DFT results

At the HISS level, V_O defect in the interface region of GeO2 on Ge(111) (at a depth of 1.4 Å in amorphous GeO2 from interface 1, 2-fold coordinated by Ge) (remark: one site in one model; shallow levels aren't counted) shows a defect charge stable across the Ge bandgap of 0.00 e.